- reaction Ti(N(CH3)2)* + H* → Ti* + HN(CH3)2* on Al-terminated γ-TiAl(110): harmonic transition-state theory on rev-vdW-DF2 (remark: this method missed its lab check on barriers; the saddle is only one stage's, and another may be higher; DFT didn't follow the whole path) base-10 logarithm of the per-site forward rate constant in s⁻¹ at 200 °C and unit coverages -3.2, base-10 logarithm of the per-site forward rate constant in s⁻¹ at 300 °C and unit coverages -0.3, base-10 logarithm of the per-site forward rate constant in s⁻¹ at 400 °C and unit coverages 1.7, log10 of the backward rate constant in site⁻¹ s⁻¹ at 300 °C and unit coverages 9.4
- decomposition of I2* to 2 I* on Si-terminated CoSi₂(111): harmonic transition-state theory on optB88-vdW//rev-vdW-DF2 (remark: the same calculation in rev-vdW-DF2 missed its lab check on barriers; the path may rise further; only an estimate, as no saddle converged) lg(k_fwd/s⁻¹) at 200 °C 12.2, lg(k_fwd/s⁻¹) at 300 °C 12.2, lg(k_fwd/s⁻¹) at 400 °C 12.2, log10 of the backward rate constant in site⁻¹ s⁻¹ at 300 °C and unit coverages -1.8, log10 of the reactive uptake coefficient per gas-surface collision at T = 300 °C 0.0
- surface reaction Rh(CH₂CHCH₂)₃_ads → Rh(CH₂CHCH₂)₂_ads + CH₂CHCH₂_ads on Rh(111) with an O precoverage of 5.1 × 10¹⁴ atoms/cm², 1.57 nm² cell: harmonic transition-state theory on r²SCAN+rVV10//rev-vdW-DF2 (remark: the same calculation in rev-vdW-DF2 missed its lab check on clean surfaces' barriers; only an estimate, as no saddle converged; the slab's lower magnetic state isn't used; may be too fast, as any rise to the separated fragments isn't counted) lg(k_fwd/s⁻¹) at 200 °C 7.8, lg(k_fwd/s⁻¹) at 300 °C 8.6, lg(k_fwd/s⁻¹) at 400 °C 9.2
- the reaction SiHCH2CHCH2* → SiCH2CHCH2* + H* on Si-terminated PtSi(011) (axes b < a < c): harmonic transition-state theory on rev-vdW-DF2 (remark: this method missed its lab check on barriers) lg(k_fwd/s⁻¹) at 200 °C 7.1, lg(k_fwd/s⁻¹) at 300 °C 8.2, lg(k_fwd/s⁻¹) at 400 °C 8.9, log10 of the backward rate constant in site⁻¹ s⁻¹ at 300 °C and unit coverages 5.6
- step RuCl* + H* ⟶ HCl* + Ru* on the Ru(0001) slab: harmonic transition-state theory on optB88-vdW//rev-vdW-DF2 (remark: the same calculation in rev-vdW-DF2 missed its lab check on barriers; probably too high; only an estimate, as no saddle converged) base-10 logarithm of the per-site forward rate constant in s⁻¹ at 200 °C and unit coverages -5.8, base-10 logarithm of the per-site forward rate constant in s⁻¹ at 300 °C and unit coverages -2.2, base-10 logarithm of the per-site forward rate constant in s⁻¹ at 400 °C and unit coverages 0.4, log10 of the backward rate constant in site⁻¹ s⁻¹ at 300 °C and unit coverages 13.1
- decomposition of adsorbed cyclo[CH₂CH₂CH₂CH₂CH₂] to adsorbed cyclo[CH₂CH₂CH₂CH₂CH] and adsorbed H on Si-terminated tetragonal MoSi₂(112): harmonic transition-state theory on r²SCAN+rVV10//rev-vdW-DF2 (remark: the same calculation in rev-vdW-DF2 missed its lab check on barriers) lg(k_fwd/s⁻¹) at 200 °C 0.8, lg(k_fwd/s⁻¹) at 300 °C 2.7, lg(k_fwd/s⁻¹) at 400 °C 4.1, log10 of the backward rate constant in site⁻¹ s⁻¹ at 300 °C and unit coverages -5.1, log10 of the reactive uptake coefficient per gas-surface collision at T = 300 °C -9.5
- adsorbed SiH₄ + adsorbed F → adsorbed SiH₃ + adsorbed HF on Si-terminated NbSi₂(10-12): harmonic transition-state theory on r²SCAN+rVV10//rev-vdW-DF2 (remark: the same calculation in rev-vdW-DF2 missed its lab check on barriers) base-10 logarithm of the per-site forward rate constant in s⁻¹ at 200 °C and unit coverages -4.3, base-10 logarithm of the per-site forward rate constant in s⁻¹ at 300 °C and unit coverages -1.1, base-10 logarithm of the per-site forward rate constant in s⁻¹ at 400 °C and unit coverages 1.1, log10 of the backward rate constant in site⁻¹ s⁻¹ at 300 °C and unit coverages 7.0
- reaction MoH2Cp2* + H* → MoHCp2* + H2* on Mo(110) precovered with 4.6 H per nm², 1.75 nm² cell: harmonic transition-state theory on RPBE//rev-vdW-DF2 (remark: only an estimate, as no saddle converged; may be too fast, as any rise to the separated fragments isn't counted) base-10 logarithm of the per-site forward rate constant in s⁻¹ at 200 °C and unit coverages -11.7, base-10 logarithm of the per-site forward rate constant in s⁻¹ at 300 °C and unit coverages -7.3, base-10 logarithm of the per-site forward rate constant in s⁻¹ at 400 °C and unit coverages -4.3